DFT results

LAK gives tetragonal Cr8 Nb1 Ta3 [P-4m2, No. 115] (remark: doubtful: it includes the strain energy of another functional's geometry) a TaCr2–NbCr2 mixing energy (Fd-3m endmembers as reference) of -0.265 meV/atom.